We ran r²SCAN on Sr2Ag2In [C2/c] and found that its interband ε2 at 3 eV is 3.8 and its interband ε2 at 5 eV is 3.4.
We ran r²SCAN on AlCoGe [Pnma] and found that its unscreened plasma frequency is 3.83 eV, its square root of the mean-square Fermi velocity is 3.94 ×10⁵ m/s, its ρ0 × λ is 14.6 ×10⁻¹⁶ Ω m², its ωp,min is 3.73 eV, its Drude plasma energy (maximum over directions) is 3.97 eV and its best-axis ρλ is 13.3 ×10⁻¹⁶ Ω m².
When Al3PtMg3Ge2 [P-62m] is calculated with r²SCAN, the Pt 5d partial density of states at the Fermi level per eV per Pt atom is 0.042, the Al 3p partial density of states at the Fermi level per eV per Al atom is 0.18, the Ge 4s partial density of states at the Fermi level per eV per Ge atom is 0.008 and the Ge 4p partial density of states at the Fermi level per eV per Ge atom is 0.37.
When La3SbO7 [Cmcm] is calculated with r²SCAN, the convex hull distance ΔE_hull is 5 meV/atom, the cohesive energy per atom is 6.26 eV atom⁻¹, the density is 6.41 g/cm^3 and the ΔHf (incl. SOC) is -3.150 eV atom⁻¹.
We ran r²SCAN on Rh9NiFe2 [P4/mmm] and found that its slope of ln(magnetic moment) vs. ln(volume) is 0.94 and its B is 246 GPa.
When Hg3LiRb2F12 [C2] is calculated with r²SCAN, the average volume per atom is 18.6 Å3/atom.
We ran r2SCAN+rVV10 on Ge8Te7Se [R3m] and found that its electron density-of-states effective mass is 0.26 m₀, its effective density of states for electrons at T = 300 K is 3.3e+18 cm^-3, its splitting between the lowest and second-lowest conduction bands is 0.14 eV, its mh is 0.19 m₀, its m*_DOS,h is 0.99 m₀ and its Nv at 300 K is 2.5e+19 cm^-3.
When NpAgK2Cl8 [P2/m] is calculated with r2SCAN+rVV10, the conduction-band effective mass is 1.80 m₀.